r²SCAN gives Pd4Sb (space group I4/m) a mass density of 11.41 g/cc, an energy relative to competing phases of 15 meV per atom, an E_coh of 4.13 eV atom⁻¹ and an electronic density of states at the Fermi level N(E_F) of 0.46 per eV per atom.